{"formula": "ZnTe", "sg": "F-43m", "case": "Ni migration by the interstitial mechanism, zinc-blende, charge 0", "xc": "r2SCAN", "Em (3D) [eV]": 0.40}
{"formula": "anatase TiO2", "case": "Ag diffusing interstitially, q = +1", "xc": "RPA+ on HSE06's orbitals", "remark": "this method missed its lab check", "Em (3D) [eV]": 0.88}